DFT (PBEsol) run on Cs2Pb2ClBr5 (Fmm2, no. 42) finished: unit-cell parameter a = 11.17 Å, lattice parameter b = 11.90 Å, lattice parameter c = 11.48 Å, density = 4.852 g/cm^3, average nearest-neighbor distance = 3.036 Å, distance from bromine to the closest atom in its first coordination shell = 2.960 Å
DFT (PBEsol) run on Ba2RuTaO6 (Fm-3m, no. 225) finished: DOS within ~0.2 eV of E_F = 0.347 states/eV per atom, spin polarisation near the Fermi level = -78.41 %, largest on-site spin moment = 0.577 μB
DFT-LDA run on Zn2SeTe (R3m) finished: computed electronic band gap = 0.54 eV [measured: ZnSe0.5Te0.5 (alloy, F-43m): band gap = 2.12 eV]
DFT-LDA run on Cd3S2Te (P3m1, no. 156) finished: formation energy per atom = -0.54 eV per atom
PET-OMat-S (machine-learned potential) run on GaAlSb2 (P3m1) finished: volume per atom = 30.1 Å³/atom
DFT-LDA run on Nb3VC3Si (P3m1, no. 156) (remark: doubtful: it includes the strain energy of another functional's geometry) finished: formation energy per atom = -0.61 eV per atom
AM05 run on Sc4GaN5 (R-3m) finished: volume per atom = 10.8 Å³/atom
optB86b-vdW run on Sn2CdO3 (Cmm2), on the lattice of Sn2CuO3 finished: DOS within ~0.4 eV of E_F = 0.087 states/eV per atom